Calculated properties

## ordered Ge0.9Si0.1 (#160), neutral H_{i} center, 40-atom cell, Si-rich
r2SCAN results
remark: doubtful: it includes the strain energy of another functional's geometry
formation energy E_f: 1.64 eV

## ordered Al0.25Ga0.75As0.25P0.75 (#160), neutral V_{Ga} center, 32-atom cell, from the pure elements
PBE results
remark: doubtful: it includes the strain energy of another functional's geometry
formation energy E_f: 3.84 eV

## GeSiO4 (P21), neutral O vacancy (site 1 of 4), 24-atom cell, from the pure elements
MACE-MPA-0+D3(BJ) (machine-learned potential) results
formation energy E_f: 4.51 eV

## ordered Si2.5Ge1.5C (#8), neutral V_{Ge} center (site 2 of 3), 30-atom cell, from the pure elements
SevenNet-l3i5 (machine-learned potential) results
remark: doubtful: it relaxed to a cell whose proportions differ from the given one's by over 8%
formation energy E_f: 0.84 eV

## ordered AlTa0.5Nb0.5O4 (#30), neutral Al_{Nb} center, 48-atom cell, from the pure elements
PBE results
formation energy E_f: 4.39 eV

## In3GaSe3S (P3m1), neutral Ga-on-S antisite, 32-atom cell, from the pure elements
LDA results
remark: doubtful: it includes the strain energy of another functional's geometry
formation energy E_f: 2.29 eV

## WZ aluminium arsenide, neutral H_{i} center, 36-atom cell, Al-rich
r2SCAN results
remark: doubtful: it includes the strain energy of another functional's geometry
formation energy E_f: 2.07 eV

## ordered GaP0.5As0.5 (#8), neutral V_{P} center, under -0.75% of biaxial strain in the (11-20) plane ({110} on the underlying cubic axes), 36-atom cell, from the pure elements
PBEsol+D3 results
remark: doubtful: it includes the strain energy of another functional's geometry
formation energy E_f: 3.18 eV